First-principles data

* amorphous SiO2 with 4.1 OH per nm², etch step (*O)2Si(OH)2 + HF(g) → (*O)2SiF(OH) + H2O(g) (HF replacing OH), at a site where one Si atom starts bonded to O at 1.60, O at 1.63, O at 1.64, O at 1.64 Å, 1.45 nm² cell: transition-state theory on HSE06-D3(BJ)//r2SCAN+rVV10 (remark: r2SCAN+rVV10 missed its lab check on barriers; one patch of a glass that a learned potential made; one site of one small amorphous model; the surface is metastable, as it has a lower form) log10(k/s⁻¹) from the adsorbed state at 25 °C -5.9, log10(k/s⁻¹) from the adsorbed state at 250 °C 1.8, log10(k/s⁻¹) from the adsorbed state at 600 °C 5.9
* β-Si3N4(0001) with 6.0 NH2 and 6.0 NH per nm², reaction N-SiH2Me* + NH3 → N-SiHMe(NH2)* + H2 (co-reactant's ligand exchange; following N-H* + SiH3Me → N-SiH2Me* + H2; the grafted Si is bonded to one NH of the surface), 1.50 nm² cell: transition-state theory on HSE06-D3(BJ)//r2SCAN+rVV10 with a CCSD(T) cluster correction (remark: r2SCAN+rVV10 missed its lab check on barriers) log10(k/s⁻¹) from the adsorbed state at 300 °C -3.5, log10(k/s⁻¹) from the adsorbed state at 400 °C -1.3
* H/Si(100)-(2×1) with H-Si-Si-H dimers, etch step (*Si)2(*SiH)SiH + HCl(g) → (*Si)2SiHCl + *SiH2 (HCl breaking the Si-Si dimer bond; biaxially strained by +2%), in-plane cell area of 1.23 nm²: transition-state theory on r2SCAN+rVV10 (remark: this method missed its lab check on barriers) log10(k/s⁻¹) for barrier crossing from the adsorbed state at 25 °C -10.3, log10(k/s⁻¹) for barrier crossing from the adsorbed state at 250 °C -0.7
* Br/Ge(100)-(2×1) with Br-Ge-Ge-Br dimers, etch step (*Ge)GeBr3 + HBr(g) → *GeH + GeBr4(g) (HBr breaking the last Ge-Ge back bond; once the site has reacted with 2 Br2), in-plane cell area of 1.28 nm²: transition-state theory on r2SCAN+rVV10 (remark: this method missed its lab check on barriers; a barrierless path may exist; a higher saddle may lie on the way; includes the strain of a crowded layer; other bonds change too; the saddle covers only a later part of the step) log10 of the barrier-crossing rate constant in s⁻¹ from the path's initial state at 25 °C -0.5, log10 of the barrier-crossing rate constant in s⁻¹ from the path's initial state at 250 °C 4.4, log10 of the barrier-crossing rate constant in s⁻¹ from the path's initial state at 600 °C 7.1